DFT results

Compound & Space group & Case & Functional & Phonon frequency below which 50% of the heat is carried [cm-1] & Phonon frequency below which 90% of the heat is carried [cm-1] \\
\hline
ZrMo2O8 & C2/c & at 300 K & DFT-r2SCAN & 57 & 474 \\
InNbTe2O8 & Pca21, no. 29 & evaluated at temperature T = 300 K & DFT-r2SCAN & 59 & 344 \\
GaNaSi2O6 & C2/c, no. 15 & evaluated at temperature T = 300 K & DFT-r2SCAN & 82 & 287 \\
GaPtCa2O6 & P21/c, no. 14 & evaluated at temperature T = 600 K & DFT-r2SCAN & 76 & 180 \\
RuBiO4 & Pc, no. 7 & evaluated at temperature T = 300 K & DFT-r2SCAN & 49 & 256 \\
Ba2LaMnSe5 & Cmc21 & at 300 K & r2SCAN+rVV10 & 35 & 79 \\
Y2MnO8As & I-4m2, no. 119 & evaluated at temperature T = 300 K & r2SCAN+U & 76 & 193 \\
calcite-type InBO3 & - & evaluated at temperature T = 600 K & DFT-r2SCAN & 91 & 194 \\